Computed values

With rev-vdW-DF2, we obtain for subsurface interstitial F under the stepped Mo(321) surface (the most weakly bound atom of an adsorbed layer of 10.8 F atoms/nm² (6 per cell), with the others left on the surface, most stable site up to 2.15 Å deep) a F height above the topmost atoms of the clean surface of -2.41 Å, a minimum F–Mo interatomic distance of 2.09 Å, a d(F–F) to the nearest other atom of the adlayer of 3.14 Å and a net Bader charge of F of -0.81 e.
Calculations on subsurface interstitial F under the Al-terminated γ-TiAl(110) surface (indices of the four-atom cell, the most weakly bound atom of an adsorbed layer of 4.4 F atoms/nm² (3 per cell), with the others left on the surface, most stable site 2.15 to 5 Å deep) with rev-vdW-DF2 yield a F height above the topmost atoms of the clean surface of -2.77 Å, a minimum F–Al interatomic distance of 1.87 Å, a minimum F–Ti interatomic distance of 2.14 Å, a d(F–F) to the nearest other atom of the adlayer of 5.09 Å and a net Bader charge of F of -0.99 e.
Calculations on interstitial F in the subsurface of Co/Si-terminated CoSi₂(110) (fluorine overlayer of 9.9 atoms/nm² (8 per cell), most loosely bound atom at its most stable interstitial site 2.15–4.3 Å deep, others left adsorbed) with rev-vdW-DF2 (remark: the layer reconstructs the surface, and other reconstructions may be lower; a host atom moved far off its site) yield a F height above the topmost atoms of the clean surface of -2.79 Å, a minimum F–Si interatomic distance of 1.85 Å, a minimum F–Co interatomic distance of 2.05 Å, a d(F–F) to the nearest other atom of the adlayer of 5.06 Å and a net Bader charge of F of -0.95 e.
Calculations on subsurface interstitial F under the Al/Ni-terminated NiAl(110) surface (the most weakly bound atom of an adsorbed layer of 5.7 F atoms/nm² (4 per cell), with the others left on the surface, most stable site up to 2.15 Å deep) with rev-vdW-DF2 yield a F height above the topmost atoms of the clean surface of -0.31 Å, a minimum F–Al interatomic distance of 1.91 Å, a minimum F–Ni interatomic distance of 2.09 Å, an interatomic distance between F and the closest other F of 2.25 Å, a d(F–F) to the nearest other atom of the adlayer of 2.25 Å and a net Bader charge of F of -0.95 e.
Calculations on F adsorbed on Si-terminated TaSi₂(101̄2) (F coverage 9.8 atoms/nm² (10 per cell), most weakly bound adatom at its most stable site, the rest staying adsorbed) with rev-vdW-DF2 (remark: the layer reconstructs the surface, and other reconstructions may be lower; metastable, as a structure with a displaced host atom lies lower) yield a F height above the topmost atoms of the clean surface of 0.66 Å, a minimum F–Si interatomic distance of 1.75 Å, a d(F–F) to the nearest other atom of the adlayer of 2.48 Å and a net Bader charge of F of -0.85 e.
Calculations on the transition-state structure for F diffusing into IrSi(011) (Si termination) (b < a < c, 1.3 F/nm², between the shallow (≤ 2.15 Å) and deeper (2.15–4.3 Å) most stable sites) with rev-vdW-DF2 (remark: a whole plane shifted sideways, so it may depend on the slab's size) yield a F height above the topmost atoms of the clean surface of -2.86 Å, a minimum F–Si interatomic distance of 1.71 Å and a net Bader charge of F of -0.86 e.